Relaxed structures from a DFT study of the reaction O-Ni(C5H5)* + H2 → O-NiH* + CpH (co-reactant's ligand exchange; following O-H* + NiCp2 → O-Ni(C5H5)* + CpH; the grafted Ni is bonded to one O of the surface) on α-cristobalite SiO2(101) with 4.9 single silanols per nm²

They can include metastable forms and reference structures, such as a clean host or a free molecule. Learned potentials proposed many of the starting structures, and made any amorphous part.

A slab (C5H20NiO64Si32, net moment 2 μB), relaxed in r2SCAN+rVV10 with the first 40 atoms held:
122
Lattice="12.8567 0 0 -2.0524 12.6918 0 0 0 25" pbc="T T F"
H 7.08 2.814 6
H 3.353 5.987 6
H -0.375 9.16 6
H 8.755 12.333 6
H 1.73 0.184 6.474
H 10.859 3.357 6.474
H 7.132 6.53 6.474
H 3.405 9.703 6.474
O 5.86 1.102 7.332
O 2.133 4.275 7.332
O 11.262 7.448 7.332
O 7.535 10.621 7.332
Si 6.589 2.542 7.355
Si 2.862 5.715 7.355
Si -0.866 8.888 7.355
Si 8.264 12.061 7.355
Si 2.254 0.295 7.843
O 9.267 0.518 7.774
Si 11.383 3.467 7.843
O 5.539 3.691 7.774
Si 7.656 6.64 7.843
O 1.812 6.864 7.774
Si 3.929 9.813 7.843
O 10.941 10.037 7.774
O 0 2.816 7.898
O 9.129 5.989 7.898
O 5.402 9.162 7.898
O 1.675 12.335 7.898
Si 5.232 0.017 8.345
O 2.383 1.84 8.29
Si 1.505 3.19 8.345
O 11.512 5.013 8.29
Si 10.634 6.363 8.345
O 7.785 8.186 8.29
Si 6.907 9.536 8.345
O 4.058 11.358 8.29
O 7.806 2.577 8.414
O 4.078 5.75 8.414
O 0.351 8.923 8.414
O 9.481 12.096 8.414
Si 9.105 1.72 8.852
O 10.406 2.676 8.864
Si 5.377 4.89 8.854
O 6.679 5.847 8.864
Si 1.652 8.068 8.858
O 2.956 9.019 8.862
Si 10.78 11.238 8.853
O -0.777 12.195 8.862
O 5.274 0.681 9.806
O 1.519 3.822 9.831
O 10.648 7.001 9.826
O 6.908 10.173 9.829
O 5.18 4.303 10.347
O 10.576 10.663 10.348
O 8.919 1.149 10.355
O 1.475 7.521 10.371
O 1.705 11.707 11.142
Si 4.54 0.426 11.214
O 9.148 5.372 11.243
O 0.002 2.214 11.256
Si 0.837 3.604 11.272
Si 9.956 6.777 11.26
O 5.446 8.534 11.277
Si 6.233 9.949 11.273
O 3.527 1.648 11.503
O -0.14 4.85 11.596
O 8.953 8.002 11.58
O 5.22 11.164 11.606
Si 9.366 1.38 11.895
Si 5.617 4.515 11.892
Si 1.906 7.78 11.916
Si 11.058 10.893 11.88
O -0.329 10.298 12.129
O 10.827 0.771 12.189
O 7.097 3.935 12.167
O 5.713 6.086 12.248
O 3.366 7.16 12.226
O -1.704 12.466 12.233
O 9.476 2.949 12.256
O 2.023 9.341 12.286
O 5.697 0.472 12.352
Si 12.381 1.15 12.389
O 1.983 3.582 12.417
Si 8.643 4.326 12.382
O 11.105 6.788 12.4
Si 4.93 7.485 12.409
O 7.399 9.983 12.398
Si 1.213 10.753 12.384
Si 3.309 2.696 12.72
Si -0.404 5.96 12.745
Si 8.728 9.119 12.733
Si 4.959 12.318 12.71
O 8.293 0.602 12.832
O 4.567 3.715 12.829
O 0.834 6.996 12.85
O 9.997 10.113 12.833
O 1.518 11.545 13.731
O 8.886 5.008 13.844
O -0.215 1.806 13.859
O 5.232 8.12 13.881
H 3.253 0.915 14.066
O 3.014 1.86 14.084
H 6.165 8.109 14.144
O 8.375 8.381 14.146
H 0.7 1.754 14.17
H 9.795 4.967 14.17
O -0.737 5.227 14.163
O 4.6 11.61 14.158
H -0.338 4.365 14.324
H 8.755 7.508 14.295
H 5.205 10.92 14.452
Ni 2.632 10.879 15.081
H 2.871 8.025 15.262
C 2.714 8.9 15.874
H 0.493 9.123 15.9
C 1.46 9.471 16.229
H 4.799 9.509 16.374
C 3.738 9.696 16.458
C 1.71 10.634 16.997
C 3.124 10.779 17.139
H 0.964 11.317 17.375
H 3.631 11.569 17.67

A slab (C5H20NiO64Si32, net moment 2 μB), relaxed in r2SCAN+rVV10 with the first 40 atoms held:
122
Lattice="12.8567 0 0 -2.0524 12.6918 0 0 0 25" pbc="T T F"
H 7.08 2.814 6
H 3.353 5.987 6
H -0.375 9.16 6
H 8.755 12.333 6
H 1.73 0.184 6.474
H 10.859 3.357 6.474
H 7.132 6.53 6.474
H 3.405 9.703 6.474
O 5.86 1.102 7.332
O 2.133 4.275 7.332
O 11.262 7.448 7.332
O 7.535 10.621 7.332
Si 6.589 2.542 7.355
Si 2.862 5.715 7.355
Si -0.866 8.888 7.355
Si 8.264 12.061 7.355
Si 2.254 0.295 7.843
O 9.267 0.518 7.774
Si 11.383 3.467 7.843
O 5.539 3.691 7.774
Si 7.656 6.64 7.843
O 1.812 6.864 7.774
Si 3.929 9.813 7.843
O 10.941 10.037 7.774
O 0 2.816 7.898
O 9.129 5.989 7.898
O 5.402 9.162 7.898
O 1.675 12.335 7.898
Si 5.232 0.017 8.345
O 2.383 1.84 8.29
Si 1.505 3.19 8.345
O 11.512 5.013 8.29
Si 10.634 6.363 8.345
O 7.785 8.186 8.29
Si 6.907 9.536 8.345
O 4.058 11.358 8.29
O 7.806 2.577 8.414
O 4.078 5.75 8.414
O 0.351 8.923 8.414
O 9.481 12.096 8.414
Si 9.104 1.718 8.855
O 10.406 2.674 8.865
Si 5.377 4.892 8.857
O 6.681 5.846 8.864
Si 1.65 8.068 8.859
O 2.958 9.016 8.862
Si 10.78 11.238 8.854
O -0.777 12.196 8.862
O 5.267 0.673 9.811
O 1.519 3.82 9.83
O 10.643 6.993 9.829
O 6.938 10.174 9.822
O 10.579 10.665 10.35
O 8.907 1.146 10.357
O 5.18 4.342 10.366
O 1.454 7.535 10.372
Si 4.551 0.406 11.227
O 0.01 2.191 11.244
O 5.474 8.498 11.229
Si 6.25 9.921 11.25
O 1.729 11.681 11.169
Si 0.834 3.588 11.268
O 9.169 5.341 11.253
Si 9.96 6.757 11.266
O 3.537 1.625 11.532
O -0.155 4.823 11.594
O 8.947 7.972 11.593
O 5.214 11.124 11.554
Si 9.352 1.35 11.902
Si 5.612 4.535 11.917
Si 1.897 7.77 11.917
Si 11.06 10.881 11.885
O -0.326 10.289 12.128
O 10.824 0.757 12.176
O 7.091 3.949 12.182
O 3.368 7.151 12.172
O 9.444 2.914 12.289
O 5.706 6.096 12.328
O 2.02 9.321 12.329
O -1.708 12.453 12.251
O 5.72 0.448 12.356
Si 12.375 1.137 12.382
O 1.981 3.57 12.41
Si 8.643 4.311 12.398
O 11.114 6.777 12.4
Si 4.918 7.502 12.391
O 7.397 9.962 12.39
Si 1.215 10.736 12.413
Si 3.308 2.693 12.729
Si -0.404 5.936 12.746
Si 8.726 9.101 12.738
Si 4.965 12.249 12.685
O 8.297 0.534 12.832
O 4.561 3.715 12.838
O 0.843 6.958 12.846
O 9.996 10.094 12.827
O -0.234 1.816 13.847
O 5.167 8.25 13.828
O 1.47 11.534 13.761
O 8.893 4.999 13.856
H 3.193 0.92 14.075
O 3.008 1.876 14.106
H 4.882 10.528 14.13
O 4.594 11.453 14.085
H 0.679 1.772 14.164
H 9.807 4.971 14.173
O -0.743 5.196 14.159
H 6.078 8.203 14.155
O 8.37 8.377 14.156
H -0.376 4.315 14.296
H 8.736 7.499 14.308
Ni 2.66 11.558 15.198
H 4.392 1.257 16.766
C 4.523 0.191 16.875
C 1.427 11.918 16.948
H 0.369 12.12 16.882
C 3.712 12.196 16.938
H 4.689 12.65 16.878
C 2.025 10.636 17.031
C 3.441 10.804 17.022
H 1.502 9.692 17.053
H 4.172 10.012 17.071

A slab (C5H20NiO64Si32, net moment 2 μB), relaxed in r2SCAN+rVV10 with the first 40 atoms held:
122
Lattice="12.8567 0 0 -2.0524 12.6918 0 0 0 25" pbc="T T F"
H 7.08 2.814 6
H 3.353 5.987 6
H -0.375 9.16 6
H 8.755 12.333 6
H 1.73 0.184 6.474
H 10.859 3.357 6.474
H 7.132 6.53 6.474
H 3.405 9.703 6.474
O 5.86 1.102 7.332
O 2.133 4.275 7.332
O 11.262 7.448 7.332
O 7.535 10.621 7.332
Si 6.589 2.542 7.355
Si 2.862 5.715 7.355
Si -0.866 8.888 7.355
Si 8.264 12.061 7.355
Si 2.254 0.295 7.843
O 9.267 0.518 7.774
Si 11.383 3.467 7.843
O 5.539 3.691 7.774
Si 7.656 6.64 7.843
O 1.812 6.864 7.774
Si 3.929 9.813 7.843
O 10.941 10.037 7.774
O 0 2.816 7.898
O 9.129 5.989 7.898
O 5.402 9.162 7.898
O 1.675 12.335 7.898
Si 5.232 0.017 8.345
O 2.383 1.84 8.29
Si 1.505 3.19 8.345
O 11.512 5.013 8.29
Si 10.634 6.363 8.345
O 7.785 8.186 8.29
Si 6.907 9.536 8.345
O 4.058 11.358 8.29
O 7.806 2.577 8.414
O 4.078 5.75 8.414
O 0.351 8.923 8.414
O 9.481 12.096 8.414
Si 9.104 1.72 8.853
O 10.406 2.674 8.863
Si 5.375 4.889 8.862
O 6.679 5.846 8.862
Si 1.651 8.066 8.852
O 2.953 9.021 8.865
Si 10.782 11.24 8.854
O -0.773 12.194 8.863
O 5.266 0.674 9.809
O 1.526 3.84 9.818
O 10.643 6.997 9.828
O 6.919 10.169 9.828
O 8.908 1.151 10.355
O 5.171 4.327 10.363
O 1.451 7.51 10.357
O 10.608 10.682 10.365
Si 4.539 0.47 11.227
O -0.002 2.216 11.203
O 9.127 5.376 11.249
O 1.697 11.735 11.189
Si 0.84 3.608 11.254
Si 9.95 6.773 11.263
O 5.452 8.516 11.257
Si 6.233 9.936 11.264
O 3.53 1.682 11.503
O -0.159 4.844 11.563
O 8.964 8.013 11.581
O 5.214 11.15 11.58
Si 9.34 1.382 11.9
Si 5.583 4.514 11.923
Si 1.892 7.742 11.898
Si 11.03 10.933 11.91
O 10.813 0.794 12.186
O 7.072 3.94 12.179
O 3.358 7.15 12.183
O -0.351 10.36 12.235
O 9.442 2.951 12.266
O 5.697 6.086 12.302
O 2.003 9.319 12.252
Si 1.211 10.715 12.346
O -1.73 12.503 12.269
O 5.697 0.456 12.358
Si 12.36 1.2 12.368
O 1.965 3.583 12.403
Si 8.615 4.332 12.389
O 11.099 6.777 12.402
Si 4.915 7.489 12.403
O 7.388 9.972 12.399
Si -0.414 5.933 12.734
Si 8.719 9.117 12.741
Si 4.958 12.282 12.712
O 8.283 0.58 12.832
Si 3.274 2.675 12.785
O 0.821 6.975 12.838
O 9.973 10.138 12.845
O 4.538 3.712 12.852
O -0.24 1.918 13.813
O 8.867 5.022 13.848
O 1.555 11.437 13.791
O 5.157 8.196 13.855
H 2.504 11.457 14.02
O 2.965 1.845 14.093
H 0.692 1.922 14.092
O -0.733 5.173 14.139
O 4.556 11.542 14.116
H -0.406 4.27 14.23
H 9.775 4.971 14.175
H 6.063 8.151 14.191
O 8.392 8.375 14.154
H 8.735 7.483 14.279
H 4.924 10.665 14.275
Ni 2.628 0.285 15.051
H 10.651 12.281 15.448
H -0.363 10.351 15.712
C -1.271 12.366 15.981
C -0.303 11.343 16.133
C 1.259 0.838 16.655
H 0.758 1.792 16.703
C 0.793 11.877 16.863
H 1.698 11.352 17.128
C 2.53 0.536 17.195
H 3.174 1.223 17.723

A slab (C5H20NiO64Si32, net moment 2 μB), relaxed in r2SCAN+rVV10 with the first 40 atoms held:
122
Lattice="12.8567 0 0 -2.0524 12.6918 0 0 0 25" pbc="T T F"
H 7.08 2.814 6
H 3.353 5.987 6
H -0.375 9.16 6
H 8.755 12.333 6
H 1.73 0.184 6.474
H 10.859 3.357 6.474
H 7.132 6.53 6.474
H 3.405 9.703 6.474
O 5.86 1.102 7.332
O 2.133 4.275 7.332
O 11.262 7.448 7.332
O 7.535 10.621 7.332
Si 6.589 2.542 7.355
Si 2.862 5.715 7.355
Si -0.866 8.888 7.355
Si 8.264 12.061 7.355
Si 2.254 0.294 7.843
O 9.266 0.518 7.774
Si 11.383 3.467 7.843
O 5.539 3.691 7.774
Si 7.656 6.64 7.843
O 1.812 6.864 7.774
Si 3.929 9.813 7.843
O 10.942 10.037 7.774
O 0 2.816 7.898
O 9.129 5.989 7.898
O 5.402 9.162 7.898
O 1.675 12.335 7.898
Si 5.232 0.017 8.345
O 2.383 1.84 8.29
Si 1.505 3.19 8.345
O 11.512 5.013 8.29
Si 10.634 6.363 8.345
O 7.785 8.186 8.29
Si 6.907 9.536 8.345
O 4.058 11.358 8.29
O 7.806 2.577 8.414
O 4.078 5.75 8.414
O 0.351 8.923 8.414
O 9.48 12.096 8.414
Si 1.646 8.065 8.85
Si 9.107 1.72 8.85
O 10.408 2.676 8.863
Si 5.377 4.893 8.858
O 6.681 5.846 8.864
O 2.954 9.014 8.866
Si 10.781 11.239 8.85
O -0.775 12.196 8.863
O 5.265 0.64 9.833
O 1.532 3.829 9.824
O 10.647 7.002 9.825
O 6.938 10.151 9.836
O 8.929 1.143 10.347
O 1.396 7.498 10.34
O 5.179 4.346 10.366
O 10.601 10.668 10.351
O 0.052 2.169 11.225
O 1.755 11.644 11.226
Si 4.598 0.369 11.273
Si 0.855 3.577 11.26
O 9.194 5.352 11.259
Si 9.986 6.765 11.273
O 5.464 8.509 11.273
Si 6.273 9.915 11.284
O 3.575 1.576 11.606
O -0.158 4.783 11.6
O 8.978 7.979 11.613
O 5.266 11.136 11.6
Si 9.384 1.364 11.884
Si 5.642 4.531 11.91
Si 1.915 7.666 11.863
Si 11.078 10.888 11.882
O 3.382 7.022 11.998
O 7.119 3.923 12.132
O -0.316 10.261 12.14
O 10.854 0.749 12.16
O 9.502 2.93 12.259
O 5.741 6.085 12.346
O 2.059 9.225 12.277
O -1.659 12.456 12.255
O 5.731 0.354 12.424
Si 12.405 1.133 12.369
O 2.012 3.565 12.39
Si 8.662 4.305 12.384
O 11.157 6.775 12.388
Si 4.893 7.459 12.375
O 7.425 9.912 12.421
Si 1.238 10.613 12.371
Si 3.336 2.704 12.744
O 8.322 0.595 12.823
O 4.6 3.707 12.837
Si -0.392 5.901 12.751
O 0.887 6.888 12.841
Si 8.78 9.094 12.775
O 10.009 10.143 12.835
Si 5.037 12.227 12.785
O -0.228 1.816 13.836
O 1.467 11.305 13.833
O 8.842 4.967 13.859
O 5.032 8.096 13.86
H 4.874 9.041 13.973
H 0.681 1.785 14.169
O 2.985 1.978 14.162
H 9.749 5.091 14.168
O -0.742 5.172 14.164
O 8.691 8.41 14.24
H 2.368 11.256 14.177
O 4.855 11.476 14.194
H 3.333 1.089 14.293
H -0.415 4.275 14.291
H 8.228 7.568 14.304
H 8.829 11.713 14.633
H 9.707 1.286 15.469
Ni 6.105 11.565 15.495
C 8.214 11.818 15.514
C 9.644 0.325 15.957
H 8.114 9.733 16.293
C 7.83 10.769 16.396
C 8.875 0.022 17.114
C 6.97 11.323 17.386
H 8.265 0.717 17.67
H 6.496 10.782 18.191

A slab (C5H20NiO64Si32, net moment 2 μB), relaxed in r2SCAN+rVV10 with the first 40 atoms held:
122
Lattice="12.8567 0 0 -2.0524 12.6918 0 0 0 25" pbc="T T F"
H 7.08 2.814 6
H 3.353 5.987 6
H -0.375 9.16 6
H 8.755 12.333 6
H 1.73 0.184 6.474
H 10.859 3.357 6.474
H 7.132 6.53 6.474
H 3.405 9.703 6.474
O 5.86 1.102 7.332
O 2.133 4.275 7.332
O 11.262 7.448 7.332
O 7.535 10.621 7.332
Si 6.589 2.542 7.355
Si 2.862 5.715 7.355
Si -0.866 8.888 7.355
Si 8.264 12.061 7.355
Si 2.254 0.294 7.843
O 9.266 0.518 7.774
Si 11.383 3.467 7.843
O 5.539 3.691 7.774
Si 7.656 6.64 7.843
O 1.812 6.864 7.774
Si 3.929 9.813 7.843
O 10.942 10.037 7.774
O 0 2.816 7.898
O 9.129 5.989 7.898
O 5.402 9.162 7.898
O 1.675 12.335 7.898
Si 5.232 0.017 8.345
O 2.383 1.84 8.29
Si 1.505 3.19 8.345
O 11.512 5.013 8.29
Si 10.634 6.363 8.345
O 7.785 8.186 8.29
Si 6.907 9.536 8.345
O 4.058 11.358 8.29
O 7.806 2.577 8.414
O 4.078 5.75 8.414
O 0.351 8.923 8.414
O 9.48 12.096 8.414
Si 1.646 8.065 8.85
Si 9.107 1.72 8.851
O 10.408 2.676 8.863
Si 5.377 4.894 8.858
O 6.681 5.846 8.864
O 2.954 9.015 8.866
Si 10.782 11.239 8.85
O -0.775 12.196 8.863
O 5.264 0.643 9.831
O 1.53 3.829 9.824
O 10.646 7.002 9.825
O 6.939 10.151 9.835
O 8.927 1.142 10.348
O 1.399 7.499 10.341
O 5.178 4.347 10.367
O 10.603 10.668 10.351
O 0.048 2.174 11.228
O 1.754 11.649 11.224
Si 4.596 0.373 11.271
Si 0.854 3.58 11.261
O 9.192 5.355 11.263
Si 9.984 6.768 11.274
O 5.463 8.512 11.276
Si 6.272 9.918 11.283
O 3.574 1.58 11.603
O -0.157 4.789 11.6
O 8.977 7.983 11.611
O 5.266 11.141 11.593
Si 9.383 1.364 11.885
Si 5.641 4.533 11.91
Si 1.915 7.671 11.864
Si 11.078 10.891 11.882
O 3.382 7.027 12.006
O 7.117 3.924 12.133
O -0.316 10.265 12.143
O 10.853 0.75 12.161
O 9.5 2.93 12.257
O 5.74 6.087 12.347
O 2.059 9.23 12.275
O -1.659 12.459 12.252
O 5.731 0.361 12.42
Si 12.403 1.136 12.371
O 2.011 3.568 12.391
Si 8.661 4.305 12.386
O 11.155 6.779 12.387
Si 4.894 7.462 12.379
O 7.423 9.916 12.421
Si 1.238 10.619 12.371
Si 3.335 2.706 12.744
O 8.323 0.593 12.825
O 4.598 3.71 12.837
Si -0.392 5.907 12.751
O 0.885 6.895 12.841
Si 8.779 9.099 12.773
O 10.009 10.147 12.835
Si 5.034 12.228 12.781
O -0.229 1.815 13.839
O 1.472 11.311 13.832
O 8.841 4.962 13.863
O 5.041 8.099 13.864
H 4.876 9.043 13.977
H 0.681 1.786 14.169
O 2.984 1.977 14.16
H 9.748 5.093 14.168
O -0.743 5.179 14.164
O 8.69 8.415 14.238
H 2.376 11.266 14.172
O 4.842 11.469 14.183
H 3.33 1.087 14.288
H -0.411 4.284 14.295
H 8.205 7.586 14.308
H 8.818 11.696 14.675
H 9.687 1.262 15.519
Ni 6.08 11.543 15.496
C 8.19 11.793 15.548
C 9.617 0.296 15.996
H 8.08 9.701 16.3
C 7.792 10.734 16.412
C 6.773 12.67 17.134
C 6.916 11.276 17.393
H 8.201 0.666 17.685
H 6.426 10.724 18.181

A slab (C5H22NiO64Si32), relaxed in r2SCAN+rVV10 with the first 40 atoms held:
124
Lattice="12.8567 0 0 -2.0524 12.6918 0 0 0 25" pbc="T T F"
H 7.08 2.814 6
H 3.353 5.987 6
H -0.375 9.16 6
H 8.755 12.333 6
H 1.73 0.184 6.474
H 10.859 3.357 6.474
H 7.132 6.53 6.474
H 3.405 9.703 6.474
O 5.86 1.102 7.332
O 2.133 4.275 7.332
O 11.262 7.448 7.332
O 7.535 10.621 7.332
Si 6.589 2.542 7.355
Si 2.862 5.715 7.355
Si -0.866 8.888 7.355
Si 8.264 12.061 7.355
Si 2.254 0.294 7.843
O 9.266 0.518 7.774
Si 11.383 3.467 7.843
O 5.539 3.691 7.774
Si 7.656 6.64 7.843
O 1.812 6.864 7.774
Si 3.929 9.813 7.843
O 10.942 10.037 7.774
O 0 2.816 7.898
O 9.129 5.989 7.898
O 5.402 9.162 7.898
O 1.675 12.335 7.898
Si 5.232 0.017 8.345
O 2.383 1.84 8.29
Si 1.505 3.19 8.345
O 11.512 5.013 8.29
Si 10.634 6.363 8.345
O 7.785 8.186 8.29
Si 6.907 9.536 8.345
O 4.058 11.358 8.29
O 7.806 2.577 8.414
O 4.078 5.75 8.414
O 0.351 8.923 8.414
O 9.48 12.096 8.414
Si 5.378 4.89 8.849
Si 9.105 1.719 8.856
O 10.407 2.675 8.863
O 6.678 5.849 8.863
Si 1.652 8.065 8.854
O 2.953 9.021 8.863
Si 10.783 11.239 8.856
O -0.776 12.199 8.863
O 5.235 0.697 9.798
O 1.515 3.834 9.824
O 10.665 7.01 9.819
O 6.884 10.174 9.831
O 5.193 4.287 10.336
O 8.922 1.158 10.361
O 1.469 7.487 10.353
O 10.627 10.671 10.365
Si 4.553 0.482 11.235
O 9.133 5.409 11.23
Si 9.956 6.804 11.244
O 1.722 11.75 11.235
O -0.004 2.234 11.255
Si 0.819 3.63 11.259
O 5.4 8.614 11.335
Si 6.214 10.016 11.295
O 3.519 1.69 11.54
O 8.965 8.044 11.534
O -0.176 4.866 11.567
O 5.25 11.262 11.626
Si 9.352 1.411 11.903
Si 5.633 4.55 11.871
Si 1.91 7.739 11.894
Si 11.068 10.923 11.908
O 10.815 0.798 12.212
O 9.492 2.989 12.231
O 7.102 3.96 12.182
O 5.748 6.131 12.16
O 3.367 7.12 12.204
O 2.031 9.311 12.218
O -0.316 10.36 12.237
O -1.717 12.498 12.248
O 5.717 0.558 12.339
Si 12.368 1.183 12.396
O 1.964 3.64 12.404
Si 8.649 4.357 12.372
O 11.093 6.813 12.396
Si 4.92 7.495 12.407
O 7.413 10.009 12.391
Si 1.253 10.713 12.398
Si 3.301 2.78 12.719
Si -0.424 5.966 12.731
Si 8.731 9.135 12.708
O 4.561 3.792 12.82
O 0.828 6.982 12.835
O 9.997 10.137 12.84
Si 4.95 12.363 12.802
O 8.288 0.679 12.871
O 8.908 5.043 13.833
O 1.592 11.38 13.843
O -0.227 1.851 13.862
O 5.194 8.021 13.923
O 2.976 2.021 14.125
H 9.827 5.016 14.137
O -0.77 5.216 14.137
H 6.127 8.147 14.147
O 8.41 8.347 14.105
H 2.544 11.429 14.068
H 0.69 1.815 14.17
H 8.727 7.439 14.177
O 4.519 11.706 14.182
H 3.377 1.155 14.265
H -0.381 4.346 14.285
H 8.012 11.904 14.465
C 7.505 11.798 15.412
H 4.858 9.681 15.487
H 8.459 1.064 15.566
Ni 5.507 11.119 15.633
C 8.695 0.11 16.014
H 8.015 9.75 16.071
H 4.394 10.088 16.066
C 7.509 10.685 16.25
C 6.173 12.322 17.252
C 6.625 10.975 17.354
H 7.574 0.144 17.94
H 6.383 10.288 18.152

A slab (C5H22NiO64Si32), relaxed in r2SCAN+rVV10 with the first 40 atoms held:
124
Lattice="12.8567 0 0 -2.0524 12.6918 0 0 0 25" pbc="T T F"
H 7.08 2.814 6
H 3.353 5.987 6
H -0.375 9.16 6
H 8.755 12.333 6
H 1.73 0.184 6.474
H 10.859 3.357 6.474
H 7.132 6.53 6.474
H 3.405 9.703 6.474
O 5.86 1.102 7.332
O 2.133 4.275 7.332
O 11.262 7.448 7.332
O 7.535 10.621 7.332
Si 6.589 2.542 7.355
Si 2.862 5.715 7.355
Si -0.866 8.888 7.355
Si 8.264 12.061 7.355
Si 2.254 0.294 7.843
O 9.266 0.518 7.774
Si 11.383 3.467 7.843
O 5.539 3.691 7.774
Si 7.656 6.64 7.843
O 1.812 6.864 7.774
Si 3.929 9.813 7.843
O 10.942 10.037 7.774
O 0 2.816 7.898
O 9.129 5.989 7.898
O 5.402 9.162 7.898
O 1.675 12.335 7.898
Si 5.232 0.017 8.345
O 2.383 1.84 8.29
Si 1.505 3.19 8.345
O 11.512 5.013 8.29
Si 10.634 6.363 8.345
O 7.785 8.186 8.29
Si 6.907 9.536 8.345
O 4.058 11.358 8.29
O 7.806 2.577 8.414
O 4.078 5.75 8.414
O 0.351 8.923 8.414
O 9.48 12.096 8.414
Si 5.377 4.891 8.849
Si 1.645 8.065 8.848
Si 9.106 1.72 8.853
O 10.408 2.676 8.862
O 6.678 5.849 8.866
O 2.955 9.012 8.867
Si 10.785 11.239 8.856
O -0.775 12.2 8.862
O 5.256 0.686 9.804
O 1.542 3.838 9.82
O 10.667 7.01 9.82
O 6.883 10.131 9.853
O 5.184 4.298 10.341
O 1.393 7.488 10.335
O 8.93 1.156 10.357
O 10.644 10.676 10.366
O 0.057 2.187 11.216
O 9.172 5.386 11.233
O 1.832 11.661 11.23
Si 4.611 0.419 11.251
Si 0.863 3.591 11.254
Si 9.993 6.783 11.261
Si 6.282 9.976 11.349
O 5.457 8.579 11.441
O 3.541 1.591 11.578
O -0.151 4.8 11.585
O 9.003 8.01 11.593
O 5.314 11.216 11.692
Si 9.398 1.399 11.888
Si 5.655 4.497 11.874
Si 1.916 7.668 11.853
Si -1.728 10.911 11.898
O 3.377 6.995 11.987
O 7.136 3.906 12.12
O 10.864 0.771 12.16
O 9.546 2.974 12.23
O 2.082 9.222 12.25
O -0.252 10.329 12.184
O 5.758 6.063 12.259
O -1.647 12.483 12.26
O 5.774 0.511 12.353
Si 12.414 1.157 12.367
O 2.013 3.586 12.393
Si 8.673 4.325 12.356
O 11.151 6.771 12.39
Si 4.883 7.415 12.391
O 7.498 9.976 12.418
Si 1.319 10.641 12.389
Si 3.333 2.709 12.73
Si -0.388 5.906 12.745
O 4.607 3.706 12.823
O 0.885 6.901 12.841
Si 8.823 9.118 12.766
O 10.074 10.141 12.848
Si 5.02 12.345 12.841
O 8.346 0.676 12.869
O -0.214 1.858 13.826
O 8.857 5.005 13.831
O 1.628 11.316 13.838
O 4.973 7.954 13.929
H 2.568 11.364 14.097
H 0.691 1.806 14.165
O 2.995 1.986 14.152
H -0.433 4.244 14.243
H 9.768 5.049 14.155
O -0.727 5.159 14.153
H 8.517 7.437 14.199
O 8.691 8.384 14.208
H 3.383 1.116 14.303
O 4.627 11.748 14.259
H 8.253 12.094 14.404
H 4.792 7.297 14.606
H 5.406 9.683 15.279
C 7.747 11.972 15.349
H 8.54 1.137 15.454
Ni 5.797 11.16 15.575
C 8.85 0.215 15.923
H 4.891 9.953 15.921
H 8.347 9.956 16.028
C 7.8 10.871 16.199
C 6.359 12.425 17.181
C 6.9 11.125 17.309
H 7.722 0.217 17.853
H 6.704 10.433 18.115

A slab (C5H22NiO64Si32), relaxed in r2SCAN+rVV10 with the first 40 atoms held:
124
Lattice="12.8567 0 0 -2.0524 12.6918 0 0 0 25" pbc="T T F"
H 7.08 2.814 6
H 3.353 5.987 6
H -0.375 9.16 6
H 8.755 12.333 6
H 1.73 0.184 6.474
H 10.859 3.357 6.474
H 7.132 6.53 6.474
H 3.405 9.703 6.474
O 5.86 1.102 7.332
O 2.133 4.275 7.332
O 11.262 7.448 7.332
O 7.535 10.621 7.332
Si 6.589 2.542 7.355
Si 2.862 5.715 7.355
Si -0.866 8.888 7.355
Si 8.264 12.061 7.355
Si 2.254 0.294 7.843
O 9.266 0.518 7.774
Si 11.383 3.467 7.843
O 5.539 3.691 7.774
Si 7.656 6.64 7.843
O 1.812 6.864 7.774
Si 3.929 9.813 7.843
O 10.942 10.037 7.774
O 0 2.816 7.898
O 9.129 5.989 7.898
O 5.402 9.162 7.898
O 1.675 12.335 7.898
Si 5.232 0.017 8.345
O 2.383 1.84 8.29
Si 1.505 3.19 8.345
O 11.512 5.013 8.29
Si 10.634 6.363 8.345
O 7.785 8.186 8.29
Si 6.907 9.536 8.345
O 4.058 11.358 8.29
O 7.806 2.577 8.414
O 4.078 5.75 8.414
O 0.351 8.923 8.414
O 9.48 12.096 8.414
Si 1.645 8.065 8.848
Si 9.105 1.719 8.853
O 10.407 2.674 8.864
Si 5.377 4.895 8.859
O 6.682 5.846 8.864
O 2.953 9.013 8.866
Si 10.783 11.239 8.852
O -0.776 12.198 8.863
O 5.262 0.654 9.825
O 1.53 3.827 9.825
O 10.645 6.998 9.827
O 6.947 10.156 9.832
O 1.385 7.491 10.334
O 8.917 1.144 10.353
O 5.179 4.365 10.374
O 10.624 10.668 10.356
O 0.024 2.183 11.221
O 1.754 11.661 11.223
Si 4.597 0.386 11.265
Si 0.843 3.581 11.258
O 9.194 5.349 11.27
Si 9.983 6.765 11.275
O 5.464 8.516 11.258
Si 6.27 9.924 11.275
O 3.574 1.594 11.596
O -0.161 4.796 11.592
O 8.974 7.979 11.61
O 5.266 11.148 11.577
Si 9.36 1.355 11.894
Si 5.627 4.556 11.922
Si 1.906 7.672 11.853
Si 11.084 10.903 11.892
O 3.374 7.026 11.984
O 10.836 0.753 12.172
O 7.102 3.949 12.156
O -0.308 10.297 12.191
O 9.466 2.921 12.276
O 2.054 9.232 12.251
O -1.672 12.474 12.252
O 5.74 0.382 12.403
Si 12.386 1.146 12.37
O 1.993 3.561 12.395
Si 8.651 4.31 12.397
O 5.724 6.109 12.372
O 11.152 6.781 12.391
Si 4.875 7.485 12.368
O 7.421 9.916 12.416
Si 1.257 10.631 12.38
Si 3.327 2.711 12.742
Si -0.394 5.908 12.749
O 8.317 0.566 12.843
O 4.579 3.729 12.841
O 0.882 6.898 12.841
Si 8.779 9.1 12.767
O 10.004 10.153 12.831
Si 5.014 12.209 12.791
O -0.237 1.836 13.833
O 4.978 8.173 13.836
O 1.558 11.308 13.835
O 8.847 4.972 13.872
H 4.869 9.134 13.883
H 2.495 11.313 14.09
O 4.722 11.416 14.146
H 0.673 1.801 14.16
O 2.989 1.974 14.158
H 9.76 5.089 14.168
O -0.739 5.171 14.159
O 8.691 8.416 14.234
H 3.343 1.085 14.279
H -0.429 4.265 14.269
H 8.254 7.56 14.292
H 8.02 11.915 14.312
C 7.606 11.903 15.308
H 8.628 1.216 15.398
Ni 5.665 11.238 15.745
C 8.877 0.293 15.899
H 4.893 9.913 16.11
H 8.194 9.918 16.089
C 7.703 10.866 16.24
H 4.426 10.55 16.431
C 6.443 12.601 17.186
C 6.907 11.254 17.368
H 7.898 0.476 17.882
H 6.72 10.642 18.239
